| Compound | Case | Method | Remark | Result |
|---|---|---|---|---|
| cubic rocksalt (B1) Al₀.₆₇Sc₀.₃₃N with zinc and hafnium substituting 2.08% and 2.08% of the cations, respectively | fully relaxed Al₃₀Sc₁₆HfZnN₄₈ supercell, one special quasi-random structure | r²SCAN+rVV10 | - | effective coordination number of Hf 5.9; mean bond length of Hf 2.140 Å; effective coordination number of N 5.8; mean bond length of N 2.103 Å |
| tetragonal P42/nmc phase of HfO₂ with selenium on 3.12% of the anion sites | fully relaxed Hf₃₂O₆₂Se₂ supercell | r²SCAN+rVV10 | the tetragonal cell is distorted, and is tetragonal only on average | effective coordination number of Hf 6.2; mean bond length of Hf 2.127 Å; effective coordination number of O 3.2; mean bond length of O 2.128 Å; effective coordination number of Se 3.9; mean bond length of Se 2.631 Å |
| non-polar orthorhombic (Pbcn) HfO2 with C on 1.56% of the anion sites and compensating vacancies on 1.56% of the O sites | stress-free, Hf32CO62 cell | r²SCAN+rVV10 | - | effective coordination number of Hf 5.8; mean bond length of Hf 2.084 Å; effective coordination number of O 2.9; mean bond length of O 2.082 Å; effective coordination number of C 3.9; mean bond length of C 2.192 Å |
| antipolar orthorhombic (Pbca) HfO2 with N on 1.56% of the anion sites and H on 1.56% of the anion sites | stress-free, Hf32O62NH cell | r²SCAN+rVV10 | - | effective coordination number of Hf 6.9; mean bond length of Hf 2.134 Å; effective coordination number of O 3.5; mean bond length of O 2.132 Å; effective coordination number of N 4.0; mean bond length of N 2.122 Å |
| tetragonal P42/nmc phase of HfO₂ with sulfur on 1.56% of the anion sites | fully relaxed Hf₃₂O₆₃S supercell | r²SCAN+rVV10 | the tetragonal cell is distorted, and is tetragonal only on average | effective coordination number of Hf 6.3; mean bond length of Hf 2.124 Å; effective coordination number of O 3.2; mean bond length of O 2.124 Å; effective coordination number of S 3.9; mean bond length of S 2.499 Å |
| ZnO in the NaCl (B1) structure with 4.17% hafnium on the metal sites and compensating metal vacancies on 4.17% of them | fully relaxed Zn₄₄Hf₂O₄₈ supercell, one special quasi-random structure | r²SCAN+rVV10 | - | effective coordination number of Hf 5.7; mean bond length of Hf 2.081 Å; effective coordination number of Zn 5.9; mean bond length of Zn 2.125 Å; effective coordination number of O 5.7; mean bond length of O 2.123 Å |